Calculated properties

Formula & Symmetry & Case & Method & Remark & Result \\
\hline
Nb6BiSb & Pm-3, cubic & -1.5% biaxial (001) strain at constant perpendicular cell length & PET-OMAD-S (machine-learned potential) & - & E_strain 10.54 meV per atom; mean in-plane normal stress in the tension-positive convention -6.357 GPa \\
K2TaNbO6 & P4/mmm, tetragonal & sheared by +1.8% between the [001] and [100] axes & r2SCAN+D3(BJ)-ATM & - & E_strain 1.345 meV per atom; tangential stress 1.888 GPa \\
La3YO6 & P3m1, trigonal & ε_biax = +1% in the (0001) plane & DFT (PBE) & - & E_strain 2.083 meV per atom; mean in-plane normal stress in the tension-positive convention 2.165 GPa \\
InGaAl2O6 & R3, rhombohedral & +1.5% [1-100] uniaxial strain & DFT (PBE) & - & E_strain 1.831 meV per atom; uniaxial stress (+ tensile, − compressive) 3.878 GPa \\
Mg4PbSiO8 & F-43m, cubic & ε_biax = +2% in the (111) plane & DFT (PBEsol) & - & E_strain 6.875 meV per atom; mean in-plane normal stress in the tension-positive convention 5.247 GPa \\
In2GaSb3 & Imm2, orthorhombic & +0.8% [010] uniaxial strain & DFT (PBEsol) & - & E_strain 0.295 meV per atom; uniaxial stress (+ tensile, − compressive) 0.510 GPa \\
Ni3Pb2S2 & R-3m & -1.5% biaxial strain in the (0001) plane & DFT (LDA) & - & E_strain 3.427 meV per atom; mean in-plane normal stress in the tension-positive convention -2.391 GPa \\
PbTiO3 & Amm2, orthorhombic & ε_biax = +1% in the (001) plane & DFT (PBE) & - & E_strain 2.301 meV per atom; mean in-plane normal stress in the tension-positive convention 2.793 GPa \\
In2Ga2Sb3P & R3m, rhombohedral & ε_biax = -1% in the (0001) plane & DFT (PBE) & - & E_strain 1.860 meV per atom; mean in-plane normal stress in the tension-positive convention -0.915 GPa \\
CsO3Cl & Pmn21, orthorhombic & ε_biax = +3% in the (100) plane & DFT (PBE) & - & E_strain 0.578 meV per atom; mean in-plane normal stress in the tension-positive convention 0.238 GPa \\
ordered Mg0.25Zn0.75S & Pm, monoclinic & -1.2% [010] uniaxial strain & RPBE & - & E_strain 0.737 meV per atom; uniaxial stress (+ tensile, − compressive) -0.795 GPa \\
ScGeSbTe4 & Cmme & +0.8% biaxial strain in the (001) plane & DFT (PBE) & - & E_strain 0.715 meV per atom; mean in-plane normal stress in the tension-positive convention 0.506 GPa \\
PtSeS & P3m1, trigonal & ε_biax = -1.5% in the (0001) plane & r2SCAN+D3(BJ) & - & E_strain 5.433 meV per atom; mean in-plane normal stress in the tension-positive convention -2.914 GPa \\
InGaMgO4 & R3m & +3.6% shear strain between [1-100] and [0001] & PET-MAD-S 1.6+D3(BJ) (machine-learned potential) & - & E_strain 3.364 meV per atom; tangential stress 2.629 GPa \\
half-Heusler YPtBi & - & -0.8% [001] uniaxial strain & PW91 & - & E_strain 0.554 meV per atom; uniaxial stress (+ tensile, − compressive) -0.853 GPa \\
WSTe & R3m & +2.25% shear strain between [0001] and [1-100] & PET-OMAD-S+D3(BJ) (machine-learned potential) & - & E_strain 1.674 meV per atom; tangential stress 1.190 GPa \\
eskolaite (Cr2O3) & - & uniaxially strained by -2.25% along [0001], zero transverse strain & rigid-ion Morse (force field) & - & E_strain 5.575 meV per atom; uniaxial stress (+ tensile, − compressive) -8.156 GPa \\
Bi2Te3 & R-3m, rhombohedral & ε_biax = -0.75% in the (0001) plane & GFN1-xTB (tight binding) & - & E_strain 0.441 meV per atom; mean in-plane normal stress in the tension-positive convention -0.318 GPa \\
ordered Ge0.75Si0.25 & P3m1, trigonal & +1.5% biaxial (0001) strain at constant perpendicular cell length & PET-OMat-S (machine-learned potential) & - & E_strain 5.123 meV per atom; mean in-plane normal stress in the tension-positive convention 2.308 GPa \\
Mg2SiGeN4 & Pc, monoclinic & +1.5% biaxial (010) strain at constant perpendicular cell length & PBE+D3 & - & E_strain 5.797 meV per atom; mean in-plane normal stress in the tension-positive convention 5.176 GPa \\
NiCu5 & P4/mmm, tetragonal & +0.5% [100] uniaxial strain & PET-OMat-S (machine-learned potential) & - & E_strain 0.134 meV per atom; uniaxial stress (+ tensile, − compressive) 0.706 GPa \\
MgZn3O4 & I-42m & +1.5% biaxial strain in the (100) plane, other dimensions held & PET-OMat-S (machine-learned potential) & - & E_strain 4.452 meV per atom; mean in-plane normal stress in the tension-positive convention 3.720 GPa \\
Bi-IV & Cmce & -1.5% biaxial strain in the (100) plane & DFT (PBEsol) & doubtful & E_strain 4.076 meV per atom \\
W2MoSi4Ge2 & C2 & -2.4% biaxial strain in the (001) plane & PET-OMAD-S (machine-learned potential) & - & E_strain 19.56 meV per atom; mean in-plane normal stress in the tension-positive convention -10.07 GPa \\